PBEsol+D3(BJ) run on orthorhombic O4SiSn (No. 65), (001) biaxial strain, ε_∥ = +2%, ε_⊥ = 0 finished: hole conductivity effective mass (directional harmonic mean) = 1.408 m0
LDA run on rhombohedral CdMgS2 (No. 166), (0001) biaxial strain, ε_∥ = +1.5%, ε_⊥ = 0 finished: hole conductivity effective mass (directional harmonic mean) = 0.664 m0, strain-induced change in total energy = 5.027 meV/atom, avg. in-plane stress (+ = tension) = 2.823 GPa
GFN1-xTB (tight binding) run on brookite titanium dioxide, uniaxial strain ε = -2% along [001] finished: hole conductivity effective mass (directional harmonic mean) = 2.621 m0, strain-induced change in total energy = 2.450 meV/atom, σ_uniaxial (tensile > 0) = -4.118 GPa; vs experiment: unstrained TiO2 (anatase, I41/amd): hole mass 0.8 m_e (298 K)
PBEsol run on tetragonal BiCsNb2O7 (No. 123) finished: hole conductivity effective mass (directional harmonic mean) = 1.076 m0